Relaxed structures from a DFT study of Sb on Ag's site at the 1/2⟨110⟩ edge dislocation in Ag (Fm-3m)

They can include metastable forms and reference structures, such as a clean host or a free molecule. Learned potentials proposed many of the starting structures, and made any amorphous part.

The defect in the dipole's cell (Ag743Sb), relaxed in PBEsol with the first 504 atoms held:
744
Lattice="44.7243 0 0 0.0742 28.0606 2.4825 0 0 9.93" pbc="T T T"
Ag 2.851 1.278 0.74
Ag 17.828 1.309 0.727
Ag 5.831 1.37 0.713
Ag 8.823 1.406 0.7
Ag 11.834 1.407 0.698
Ag 14.84 1.382 0.706
Ag 21.371 8.113 0.733
Ag 35.686 0.871 0.828
Ag 38.652 0.923 0.821
Ag 41.619 1.02 0.801
Ag 44.594 1.149 0.772
Ag 20.813 1.187 0.76
Ag 2.205 8.219 0.763
Ag 18.615 8.267 0.823
Ag 4.942 8.344 0.886
Ag 15.89 8.344 0.969
Ag 7.666 8.354 1.034
Ag 10.408 8.318 1.119
Ag 13.159 8.323 1.093
Ag 7.291 3.689 1.427
Ag 10.323 3.689 1.405
Ag 13.361 3.683 1.412
Ag 16.388 3.652 1.448
Ag 22.384 3.413 1.539
Ag 1.283 3.509 1.516
Ag 19.396 3.549 1.497
Ag 4.277 3.631 1.471
Ag 34.165 10.188 1.512
Ag 36.99 10.206 1.524
Ag 39.812 10.262 1.542
Ag 28.304 3.215 1.581
Ag 31.247 3.175 1.585
Ag 34.188 3.17 1.587
Ag 37.128 3.201 1.586
Ag 25.353 3.294 1.567
Ag 40.073 3.27 1.574
Ag 43.03 3.377 1.551
Ag 42.62 10.367 1.566
Ag 0.684 10.513 1.605
Ag 20.121 10.562 1.635
Ag 39.712 17.345 1.584
Ag 3.462 10.659 1.667
Ag 6.243 10.733 1.748
Ag 17.342 10.686 1.708
Ag 42.49 17.479 1.653
Ag 0.55 17.631 1.697
Ag 3.353 17.748 1.724
Ag 6.171 17.817 1.743
Ag 14.646 17.824 1.748
Ag 9.02 10.729 1.817
Ag 11.79 10.718 1.832
Ag 14.562 10.723 1.789
Ag 8.997 17.844 1.758
Ag 11.822 17.844 1.761
Ag 8.808 5.973 2.09
Ag 11.844 5.965 2.076
Ag 14.892 5.957 2.115
Ag 17.975 5.896 2.209
Ag 5.738 5.956 2.161
Ag 41.464 5.625 2.344
Ag 23.972 5.651 2.331
Ag 44.409 5.737 2.311
Ag 21.005 5.773 2.288
Ag 2.676 5.865 2.253
Ag 29.819 5.511 2.363
Ag 32.726 5.492 2.366
Ag 35.631 5.503 2.367
Ag 38.542 5.545 2.361
Ag 26.904 5.562 2.354
Ag 38.371 12.588 2.378
Ag 41.173 12.672 2.41
Ag 43.964 12.809 2.443
Ag 7.437 27.154 2.445
Ag 10.408 27.176 2.444
Ag 13.383 27.163 2.445
Ag 2.026 12.96 2.481
Ag 4.818 13.067 2.527
Ag 40.976 19.775 2.482
Ag 40.269 26.726 2.541
Ag 43.249 26.849 2.509
Ag 1.503 26.981 2.479
Ag 4.472 27.089 2.455
Ag 16.354 27.112 2.452
Ag 7.614 13.105 2.576
Ag 10.404 13.104 2.605
Ag 13.193 13.098 2.594
Ag 15.985 13.076 2.55
Ag 43.745 19.926 2.555
Ag 1.839 20.052 2.575
Ag 4.688 20.14 2.578
Ag 7.549 20.188 2.581
Ag 10.413 20.203 2.584
Ag 13.275 20.193 2.583
Ag 37.287 26.649 2.564
Ag 1.36 1.215 3.238
Ag 4.34 1.331 3.207
Ag 19.32 1.252 3.226
Ag 7.325 1.394 3.187
Ag 10.328 1.41 3.181
Ag 13.339 1.399 3.183
Ag 16.335 1.353 3.197
Ag 31.307 7.837 3.17
Ag 34.17 7.833 3.171
Ag 25.595 7.933 3.179
Ag 28.447 7.867 3.174
Ag 37.033 7.854 3.174
Ag 39.893 7.911 3.177
Ag 22.768 8.042 3.195
Ag 42.737 8.008 3.181
Ag 0.821 8.142 3.21
Ag 39.749 14.986 3.238
Ag 34.2 0.86 3.31
Ag 37.169 0.891 3.308
Ag 40.134 0.966 3.295
Ag 43.105 1.082 3.269
Ag 19.987 8.192 3.252
Ag 3.578 8.291 3.299
Ag 42.539 15.107 3.282
Ag 0.601 15.26 3.319
Ag 17.251 8.322 3.375
Ag 6.304 8.363 3.445
Ag 3.395 15.386 3.351
Ag 6.198 15.457 3.383
Ag 9.004 15.478 3.409
Ag 11.808 15.476 3.415
Ag 14.612 15.46 3.395
Ag 0.195 22.325 3.434
Ag 3.134 22.431 3.405
Ag 6.052 22.502 3.391
Ag 8.961 22.537 3.387
Ag 11.866 22.54 3.388
Ag 14.774 22.515 3.392
Ag 14.527 8.338 3.522
Ag 41.941 22.197 3.485
Ag 9.034 8.334 3.572
Ag 11.785 8.315 3.603
Ag 38.895 22.092 3.571
Ag 5.781 3.67 3.93
Ag 8.806 3.692 3.894
Ag 11.843 3.686 3.887
Ag 14.876 3.675 3.91
Ag 23.871 3.349 4.037
Ag 41.549 3.32 4.047
Ag 44.516 3.442 4.017
Ag 20.892 3.481 4.002
Ag 2.778 3.575 3.977
Ag 17.894 3.609 3.955
Ag 35.578 10.193 3.999
Ag 38.402 10.228 4.015
Ag 41.218 10.309 4.035
Ag 26.83 3.249 4.058
Ag 29.776 3.19 4.066
Ag 32.718 3.168 4.068
Ag 35.658 3.181 4.069
Ag 38.599 3.23 4.064
Ag 44.016 10.436 4.065
Ag 2.073 10.59 4.115
Ag 41.101 17.405 4.104
Ag 18.733 10.634 4.151
Ag 4.852 10.708 4.189
Ag 15.952 10.715 4.233
Ag 43.88 17.557 4.16
Ag 1.949 17.695 4.195
Ag 4.76 17.789 4.216
Ag 7.584 17.835 4.234
Ag 10.41 17.846 4.244
Ag 13.234 17.837 4.239
Ag 43.327 24.556 4.23
Ag 1.575 24.684 4.197
Ag 4.529 24.784 4.176
Ag 7.472 24.844 4.168
Ag 16.298 24.805 4.175
Ag 10.412 24.866 4.168
Ag 13.353 24.854 4.169
Ag 7.633 10.738 4.27
Ag 10.406 10.721 4.314
Ag 13.175 10.72 4.3
Ag 40.337 24.427 4.273
Ag 16.433 5.937 4.64
Ag 7.278 5.972 4.6
Ag 10.327 5.968 4.559
Ag 13.363 5.963 4.571
Ag 19.499 5.839 4.736
Ag 4.199 5.92 4.693
Ag 28.363 5.532 4.842
Ag 31.273 5.498 4.847
Ag 34.178 5.494 4.849
Ag 37.086 5.52 4.848
Ag 25.441 5.602 4.827
Ag 40.001 5.581 4.837
Ag 22.495 5.708 4.795
Ag 42.932 5.678 4.812
Ag 1.173 5.801 4.769
Ag 36.968 12.568 4.845
Ag 39.773 12.623 4.877
Ag 42.57 12.736 4.909
Ag 0.633 12.886 4.944
Ag 39.609 19.711 4.902
Ag 2.988 27.04 4.948
Ag 5.954 27.127 4.931
Ag 14.869 27.143 4.93
Ag 17.839 27.069 4.942
Ag 8.922 27.17 4.926
Ag 11.896 27.174 4.927
Ag 3.421 13.022 4.986
Ag 17.383 13.045 5.007
Ag 6.216 13.094 5.035
Ag 42.354 19.851 5.01
Ag 38.779 26.68 5.037
Ag 41.759 26.784 5.008
Ag 44.739 26.916 4.976
Ag 9.01 13.107 5.078
Ag 11.798 13.101 5.087
Ag 14.588 13.092 5.058
Ag 0.425 19.994 5.052
Ag 3.261 20.101 5.06
Ag 6.118 20.168 5.062
Ag 8.981 20.199 5.065
Ag 11.844 20.201 5.067
Ag 14.705 20.178 5.064
Ag 44.594 1.149 5.736
Ag 20.813 1.187 5.725
Ag 2.851 1.278 5.705
Ag 17.828 1.309 5.692
Ag 5.831 1.37 5.678
Ag 8.823 1.406 5.665
Ag 11.834 1.407 5.663
Ag 14.84 1.382 5.671
Ag 29.877 7.848 5.654
Ag 32.739 7.832 5.652
Ag 35.602 7.84 5.655
Ag 27.019 7.895 5.659
Ag 38.464 7.878 5.658
Ag 24.177 7.982 5.667
Ag 41.318 7.954 5.66
Ag 21.371 8.113 5.698
Ag 44.147 8.07 5.673
Ag 2.206 8.219 5.728
Ag 38.352 14.95 5.695
Ag 41.145 15.039 5.744
Ag 35.686 0.87 5.793
Ag 38.651 0.923 5.786
Ag 41.619 1.02 5.766
Ag 18.615 8.267 5.788
Ag 43.932 15.184 5.784
Ag 1.997 15.329 5.818
Ag 4.796 15.429 5.849
Ag 4.942 8.344 5.851
Ag 15.89 8.344 5.934
Ag 16.013 15.44 5.86
Ag 7.601 15.472 5.88
Ag 10.407 15.479 5.898
Ag 13.21 15.471 5.89
Ag 43.437 22.262 5.939
Ag 1.668 22.382 5.9
Ag 4.594 22.471 5.879
Ag 7.507 22.523 5.871
Ag 10.414 22.542 5.87
Ag 13.32 22.531 5.872
Ag 7.666 8.354 5.999
Ag 40.428 22.137 6.005
Ag 10.408 8.318 6.084
Ag 13.159 8.323 6.058
Ag 4.277 3.631 6.436
Ag 7.291 3.689 6.392
Ag 10.324 3.689 6.37
Ag 13.361 3.683 6.378
Ag 16.388 3.652 6.413
Ag 28.304 3.215 6.546
Ag 25.353 3.294 6.532
Ag 40.073 3.27 6.54
Ag 22.384 3.413 6.504
Ag 43.03 3.377 6.516
Ag 1.283 3.509 6.481
Ag 19.396 3.549 6.462
Ag 34.165 10.188 6.477
Ag 36.99 10.206 6.489
Ag 39.812 10.262 6.507
Ag 42.62 10.367 6.531
Ag 39.712 17.345 6.549
Ag 31.247 3.175 6.55
Ag 34.188 3.17 6.552
Ag 37.128 3.201 6.55
Ag 0.684 10.512 6.57
Ag 20.121 10.562 6.6
Ag 3.462 10.659 6.632
Ag 42.49 17.479 6.618
Ag 8.942 24.859 6.65
Ag 6.243 10.733 6.713
Ag 17.343 10.687 6.673
Ag 0.55 17.631 6.662
Ag 3.353 17.748 6.689
Ag 6.171 17.817 6.708
Ag 8.997 17.844 6.723
Ag 11.822 17.844 6.725
Ag 14.646 17.824 6.713
Ag 41.834 24.489 6.733
Ag 0.092 24.622 6.695
Ag 3.054 24.738 6.667
Ag 6.001 24.819 6.653
Ag 14.825 24.834 6.654
Ag 11.883 24.864 6.651
Ag 9.02 10.73 6.781
Ag 11.79 10.718 6.797
Ag 14.563 10.723 6.754
Ag 38.835 24.379 6.779
Ag 11.843 5.965 7.041
Ag 5.738 5.956 7.126
Ag 8.807 5.973 7.055
Ag 14.893 5.957 7.08
Ag 2.676 5.865 7.218
Ag 17.974 5.896 7.174
Ag 29.819 5.511 7.328
Ag 32.726 5.492 7.331
Ag 35.631 5.503 7.332
Ag 38.542 5.546 7.326
Ag 26.904 5.562 7.319
Ag 41.464 5.625 7.309
Ag 23.972 5.651 7.296
Ag 44.409 5.737 7.276
Ag 21.005 5.773 7.252
Ag 38.371 12.589 7.343
Ag 41.173 12.673 7.375
Ag 43.964 12.809 7.408
Ag 2.026 12.96 7.446
Ag 40.976 19.775 7.447
Ag 1.503 26.981 7.444
Ag 4.472 27.089 7.42
Ag 16.354 27.112 7.416
Ag 7.437 27.154 7.41
Ag 10.408 27.176 7.409
Ag 13.383 27.163 7.411
Ag 4.818 13.067 7.492
Ag 7.614 13.105 7.541
Ag 15.985 13.076 7.515
Ag 43.745 19.926 7.52
Ag 1.839 20.052 7.54
Ag 4.688 20.14 7.543
Ag 7.549 20.188 7.546
Ag 10.413 20.203 7.549
Ag 13.275 20.193 7.548
Ag 37.287 26.649 7.529
Ag 40.269 26.726 7.506
Ag 43.249 26.849 7.474
Ag 10.404 13.104 7.57
Ag 13.192 13.098 7.559
Ag 10.327 1.41 8.146
Ag 13.339 1.398 8.148
Ag 31.307 7.837 8.135
Ag 34.17 7.833 8.136
Ag 25.595 7.933 8.144
Ag 28.447 7.867 8.139
Ag 37.033 7.854 8.139
Ag 39.893 7.911 8.141
Ag 42.737 8.008 8.146
Ag 43.105 1.082 8.234
Ag 1.36 1.215 8.203
Ag 4.34 1.331 8.172
Ag 19.32 1.252 8.191
Ag 7.325 1.394 8.152
Ag 16.335 1.353 8.162
Ag 22.768 8.043 8.16
Ag 0.821 8.142 8.175
Ag 19.987 8.192 8.217
Ag 39.749 14.986 8.203
Ag 42.539 15.107 8.247
Ag 34.2 0.86 8.275
Ag 37.169 0.891 8.273
Ag 40.134 0.966 8.26
Ag 3.578 8.291 8.264
Ag 17.251 8.322 8.34
Ag 0.601 15.26 8.284
Ag 3.395 15.386 8.316
Ag 6.198 15.457 8.348
Ag 6.304 8.363 8.41
Ag 9.004 15.478 8.374
Ag 11.808 15.476 8.38
Ag 14.612 15.46 8.36
Ag 41.941 22.198 8.45
Ag 0.196 22.325 8.399
Ag 3.134 22.43 8.37
Ag 6.052 22.502 8.356
Ag 8.961 22.537 8.352
Ag 11.866 22.54 8.353
Ag 14.774 22.515 8.357
Ag 9.034 8.333 8.537
Ag 14.527 8.338 8.487
Ag 38.895 22.092 8.536
Ag 11.785 8.315 8.568
Ag 2.778 3.575 8.942
Ag 17.894 3.609 8.92
Ag 5.782 3.67 8.895
Ag 8.805 3.692 8.86
Ag 11.843 3.686 8.852
Ag 14.877 3.675 8.874
Ag 26.83 3.249 9.023
Ag 29.776 3.19 9.031
Ag 32.718 3.168 9.033
Ag 35.658 3.181 9.034
Ag 38.599 3.23 9.029
Ag 23.871 3.349 9.002
Ag 41.55 3.319 9.012
Ag 44.516 3.442 8.982
Ag 20.893 3.481 8.967
Ag 35.578 10.193 8.964
Ag 38.402 10.228 8.98
Ag 41.218 10.309 9
Ag 44.016 10.436 9.03
Ag 2.073 10.59 9.08
Ag 18.732 10.634 9.116
Ag 41.101 17.405 9.068
Ag 43.88 17.557 9.124
Ag 4.529 24.783 9.141
Ag 7.472 24.844 9.133
Ag 16.298 24.805 9.14
Ag 10.413 24.866 9.133
Ag 13.353 24.854 9.134
Ag 4.852 10.708 9.154
Ag 7.633 10.737 9.235
Ag 15.952 10.715 9.198
Ag 1.949 17.695 9.159
Ag 4.761 17.789 9.18
Ag 7.584 17.835 9.198
Ag 10.41 17.847 9.208
Ag 13.234 17.837 9.203
Ag 40.337 24.427 9.238
Ag 43.327 24.556 9.195
Ag 1.575 24.684 9.162
Ag 10.405 10.721 9.279
Ag 13.175 10.721 9.265
Ag 10.328 5.968 9.524
Ag 13.363 5.963 9.535
Ag 16.434 5.937 9.606
Ag 7.278 5.973 9.566
Ag 1.173 5.801 9.734
Ag 19.5 5.839 9.701
Ag 4.199 5.92 9.658
Ag 28.363 5.532 9.807
Ag 31.273 5.498 9.812
Ag 34.178 5.494 9.814
Ag 37.086 5.52 9.813
Ag 25.441 5.602 9.792
Ag 40.001 5.581 9.802
Ag 22.495 5.708 9.76
Ag 42.932 5.678 9.777
Ag 36.968 12.568 9.81
Ag 39.773 12.623 9.842
Ag 42.57 12.736 9.874
Ag 0.633 12.886 9.909
Ag 39.609 19.711 9.866
Ag 44.739 26.916 9.94
Ag 2.988 27.04 9.912
Ag 5.954 27.127 9.895
Ag 14.869 27.143 9.894
Ag 17.839 27.069 9.906
Ag 8.921 27.17 9.89
Ag 11.896 27.174 9.892
Ag 3.421 13.022 9.951
Ag 17.383 13.045 9.972
Ag 6.216 13.094 10
Ag 9.01 13.106 10.043
Ag 14.588 13.092 10.023
Ag 42.354 19.851 9.974
Ag 0.425 19.994 10.016
Ag 3.261 20.101 10.024
Ag 6.118 20.168 10.026
Ag 8.981 20.199 10.029
Ag 11.844 20.201 10.031
Ag 14.705 20.178 10.028
Ag 38.779 26.68 10.001
Ag 41.759 26.784 9.972
Ag 11.798 13.101 10.052
Ag 29.877 7.848 10.619
Ag 32.739 7.832 10.617
Ag 35.602 7.84 10.62
Ag 27.019 7.895 10.624
Ag 38.464 7.878 10.623
Ag 24.177 7.982 10.632
Ag 41.318 7.954 10.625
Ag 44.147 8.07 10.638
Ag 38.352 14.95 10.66
Ag 41.145 15.039 10.708
Ag 43.932 15.184 10.748
Ag 1.997 15.329 10.782
Ag 4.796 15.429 10.813
Ag 16.014 15.439 10.824
Ag 7.601 15.472 10.844
Ag 4.595 22.471 10.843
Ag 7.507 22.523 10.835
Ag 10.414 22.542 10.834
Ag 13.32 22.531 10.836
Ag 10.406 15.479 10.862
Ag 13.21 15.471 10.854
Ag 43.437 22.262 10.903
Ag 1.668 22.382 10.864
Ag 40.428 22.137 10.969
Ag 3.054 24.739 11.631
Ag 6.002 24.819 11.617
Ag 14.825 24.834 11.618
Ag 8.943 24.859 11.614
Ag 11.883 24.864 11.615
Ag 38.835 24.379 11.743
Ag 41.834 24.489 11.697
Ag 0.092 24.622 11.659
Ag 26.769 0.948 0.815
Ag 29.739 0.884 0.824
Ag 32.714 0.861 0.827
Ag 23.794 1.054 0.793
Ag 28.518 10.216 1.531
Ag 31.34 10.191 1.514
Ag 25.702 10.283 1.555
Ag 22.903 10.404 1.586
Ag 25.819 17.341 1.589
Ag 23.041 17.504 1.65
Ag 20.259 17.661 1.692
Ag 17.46 17.767 1.722
Ag 30.062 19.695 2.203
Ag 32.787 19.716 2.151
Ag 35.527 19.69 2.208
Ag 32.763 12.555 2.339
Ag 35.566 12.558 2.35
Sb 27.289 19.741 2.337
Ag 38.25 19.674 2.345
Ag 27.155 12.597 2.39
Ag 29.959 12.561 2.357
Ag 24.356 12.698 2.424
Ag 21.567 12.85 2.457
Ag 18.78 12.995 2.499
Ag 24.515 19.8 2.479
Ag 25.289 26.762 2.534
Ag 22.305 26.885 2.502
Ag 19.325 27.015 2.471
Ag 21.779 19.959 2.55
Ag 18.973 20.078 2.573
Ag 16.131 20.155 2.579
Ag 31.283 26.636 2.57
Ag 34.293 26.627 2.573
Ag 28.278 26.673 2.556
Ag 28.583 14.931 3.199
Ag 31.375 14.927 3.156
Ag 34.163 14.927 3.152
Ag 36.954 14.932 3.188
Ag 25.785 14.997 3.249
Ag 28.254 0.908 3.303
Ag 31.224 0.867 3.308
Ag 25.283 0.994 3.288
Ag 22.304 1.12 3.26
Ag 22.996 15.137 3.287
Ag 20.209 15.296 3.321
Ag 17.414 15.405 3.358
Ag 20.624 22.36 3.436
Ag 17.689 22.455 3.405
Ag 23.599 22.238 3.488
Ag 26.642 22.172 3.601
Ag 29.778 22.085 3.669
Ag 32.789 22.067 3.68
Ag 35.822 22.059 3.652
Ag 32.779 17.313 3.922
Ag 35.547 17.299 3.949
Ag 27.109 10.243 4.026
Ag 29.929 10.201 4.005
Ag 32.752 10.189 3.994
Ag 30.012 17.296 3.965
Ag 38.323 17.308 4.025
Ag 24.301 10.338 4.052
Ag 21.511 10.481 4.09
Ag 27.223 17.29 4.059
Ag 24.428 17.423 4.116
Ag 21.653 17.592 4.156
Ag 18.863 17.722 4.191
Ag 16.054 17.801 4.219
Ag 22.218 24.595 4.228
Ag 19.249 24.717 4.194
Ag 34.304 24.344 4.347
Ag 28.244 24.378 4.313
Ag 31.279 24.36 4.349
Ag 37.33 24.351 4.319
Ag 25.205 24.474 4.273
Ag 34.158 19.707 4.65
Ag 31.409 19.712 4.654
Ag 31.36 12.559 4.828
Ag 34.164 12.555 4.824
Ag 28.673 19.678 4.788
Ag 36.89 19.672 4.753
Ag 25.756 12.643 4.89
Ag 28.556 12.578 4.856
Ag 22.962 12.772 4.923
Ag 25.913 19.738 4.93
Ag 20.174 12.929 4.959
Ag 23.172 19.886 5.007
Ag 20.383 20.026 5.049
Ag 29.778 26.647 5.047
Ag 26.786 26.708 5.027
Ag 23.794 26.822 5.003
Ag 20.813 26.954 4.969
Ag 17.554 20.123 5.059
Ag 32.788 26.63 5.057
Ag 35.793 26.632 5.052
Ag 32.768 14.931 5.631
Ag 35.558 14.927 5.65
Ag 29.979 14.933 5.659
Ag 27.184 14.961 5.713
Ag 26.77 0.944 5.779
Ag 29.738 0.881 5.788
Ag 32.713 0.86 5.791
Ag 23.796 1.052 5.757
Ag 24.391 15.064 5.754
Ag 21.604 15.222 5.785
Ag 18.812 15.358 5.822
Ag 22.105 22.3 5.941
Ag 19.153 22.412 5.901
Ag 16.229 22.49 5.88
Ag 25.112 22.179 6.014
Ag 28.213 22.092 6.109
Ag 37.356 22.065 6.1
Ag 31.273 22.07 6.16
Ag 34.3 22.063 6.154
Ag 31.392 17.313 6.419
Ag 34.16 17.309 6.409
Ag 28.517 10.219 6.497
Ag 31.34 10.192 6.48
Ag 25.703 10.287 6.52
Ag 28.616 17.305 6.485
Ag 36.934 17.295 6.466
Ag 22.903 10.405 6.551
Ag 25.827 17.368 6.56
Ag 23.045 17.511 6.619
Ag 20.262 17.663 6.657
Ag 17.461 17.768 6.689
Ag 23.713 24.527 6.732
Ag 20.731 24.659 6.691
Ag 17.771 24.766 6.666
Ag 32.787 24.349 6.834
Ag 35.819 24.342 6.818
Ag 26.725 24.406 6.766
Ag 29.753 24.361 6.813
Ag 32.783 19.717 7.118
Ag 30.035 19.703 7.177
Ag 35.527 19.69 7.172
Ag 29.959 12.566 7.322
Ag 32.763 12.555 7.305
Ag 35.567 12.557 7.315
Ag 27.295 19.698 7.308
Ag 38.25 19.674 7.311
Ag 27.156 12.605 7.356
Ag 24.357 12.701 7.389
Ag 21.567 12.85 7.422
Ag 24.552 19.805 7.435
Ag 19.324 27.016 7.437
Ag 18.78 12.995 7.464
Ag 21.785 19.958 7.513
Ag 18.972 20.079 7.538
Ag 16.131 20.155 7.545
Ag 31.28 26.634 7.535
Ag 34.293 26.625 7.538
Ag 28.277 26.667 7.521
Ag 25.293 26.754 7.496
Ag 22.304 26.887 7.468
Ag 31.377 14.932 8.12
Ag 34.165 14.926 8.117
Ag 22.305 1.118 8.224
Ag 28.585 14.941 8.165
Ag 36.956 14.931 8.152
Ag 25.786 15.005 8.213
Ag 28.253 0.91 8.267
Ag 31.225 0.867 8.272
Ag 25.283 0.995 8.252
Ag 22.995 15.139 8.25
Ag 20.208 15.294 8.285
Ag 17.412 15.405 8.323
Ag 23.602 22.229 8.448
Ag 20.627 22.358 8.4
Ag 17.691 22.455 8.371
Ag 26.663 22.124 8.534
Ag 29.759 22.085 8.615
Ag 32.79 22.069 8.642
Ag 35.824 22.06 8.616
Ag 30.007 17.309 8.926
Ag 32.779 17.312 8.886
Ag 35.547 17.298 8.912
Ag 27.108 10.245 8.99
Ag 29.928 10.202 8.969
Ag 32.752 10.187 8.959
Ag 24.3 10.338 9.017
Ag 27.223 17.32 8.994
Ag 38.324 17.308 8.989
Ag 21.51 10.481 9.055
Ag 24.433 17.426 9.068
Ag 21.653 17.589 9.121
Ag 18.861 17.721 9.155
Ag 16.053 17.8 9.183
Ag 25.221 24.459 9.226
Ag 22.223 24.591 9.192
Ag 19.25 24.716 9.16
Ag 34.305 24.343 9.312
Ag 28.235 24.379 9.273
Ag 31.27 24.356 9.311
Ag 37.33 24.352 9.284
Ag 31.411 19.714 9.61
Ag 34.158 19.709 9.612
Ag 28.676 19.706 9.682
Ag 36.89 19.672 9.718
Ag 28.557 12.576 9.82
Ag 31.361 12.558 9.792
Ag 34.165 12.553 9.789
Ag 25.909 19.731 9.82
Ag 25.755 12.643 9.855
Ag 22.961 12.771 9.887
Ag 20.173 12.927 9.924
Ag 20.814 26.952 9.934
Ag 23.169 19.88 9.962
Ag 20.384 20.023 10.011
Ag 17.555 20.122 10.025
Ag 29.776 26.648 10.013
Ag 32.787 26.628 10.02
Ag 35.793 26.632 10.018
Ag 26.783 26.707 9.995
Ag 23.8 26.816 9.964
Ag 29.984 14.927 10.62
Ag 32.773 14.927 10.595
Ag 35.56 14.925 10.613
Ag 27.184 14.957 10.67
Ag 24.388 15.062 10.715
Ag 21.601 15.217 10.75
Ag 18.812 15.357 10.786
Ag 16.231 22.489 10.844
Ag 22.107 22.295 10.904
Ag 19.156 22.411 10.865
Ag 28.235 22.14 11.048
Ag 25.094 22.182 10.95
Ag 31.28 22.074 11.12
Ag 34.304 22.064 11.118
Ag 37.357 22.066 11.065
Ag 28.628 17.273 11.438
Ag 31.4 17.305 11.378
Ag 34.165 17.306 11.375
Ag 36.934 17.295 11.429
Ag 17.772 24.765 11.63
Ag 26.715 24.414 11.736
Ag 23.715 24.528 11.695
Ag 20.734 24.657 11.656
Ag 32.792 24.35 11.799
Ag 35.82 24.342 11.784
Ag 29.761 24.367 11.786
